HIOSr [P63mc, hexagonal], -1% biaxial strain parallel to (0001)
functional: MACE-MPA-0 (machine-learned potential)
mean atomic volume: 23.1 Å³/atom

CTi2Zr [C2/m, monoclinic]
functional: PBEsol+DMFT
computed VBM–CBM gap: 0.00 eV

PtCu3 [Pmmm]
functional: PBEsol
mean atomic volume: 12.4 Å³/atom

GaAlB2N4 [Cm], -2.4% biaxial strain in the (100) plane, other dimensions held
functional: PBEsol
elastic strain energy: 21.34 meV atom⁻¹
avg. in-plane stress (+ = tension): -17.49 GPa

CuHfNbTi [P4mm, tetragonal]
functional: mBEEF
density of states within about 0.2 eV of the Fermi energy: 1.087 states/eV per atom
average band velocity magnitude at EF: 3.440 10⁵ m/s

half-Heusler AuMgSn [F-43m, cubic]
functional: PBEsol
enthalpy of formation: -0.48 eV per atom

chlorine [Cmce, orthorhombic], under 4 GPa
functional: HISS
computed min. direct gap: 5.056 eV

Ag3LiS4Ti [P-43m, cubic]
functional: PBEsol
enthalpy of formation: -0.70 eV per atom

AgAl4Cu [P4/mmm, tetragonal]
functional: PBEsol
mean atomic volume: 17.0 Å³/atom

half-Heusler CoMnTe, ε_[111] = +3%, uniaxial
functional: r2SCAN
mean atomic volume: 16.9 Å³/atom

LaSc3 [P-6m2, hexagonal]
functional: HSE06
bulk modulus B0: 45 GPa

ScAlO3 [R3c]
functional: PBEsol
bulk modulus B0: 190 GPa
measured: ScAlO3 (orthorhombic perovskite, Pnma): bulk modulus 232 GPa (298 K)